{"compound": "MgMoPd6", "space_group": "P4/mmm", "method": "PET-OMAD-S (machine-learned potential)", "bulk modulus K [GPa]": 178}
{"compound": "Mg3Zn3Te5Se", "space_group": "Cm", "method": "SCAN0", "calculated electronic band gap [eV]": 2.83}